{"compound": "amorphous phase of In-Ga-Zn-O with 3:1:2 cation stoichiometry", "system": "In atom (bonded to 5 O; 2.70 Å from the defect) at interstitial H (charge +1; as a hydroxyl; nearest metals Zn at 2.4 Å, In at 2.7 Å, In at 2.7 Å, In at 2.7 Å and Ga at 3.4 Å)", "method": "LAK on r²SCAN geometries", "remark": "such values missed their lab check, which had only other elements; a learned potential made the glass", "quadrupole coupling constant C_Q of ¹¹⁵In [MHz]": 151}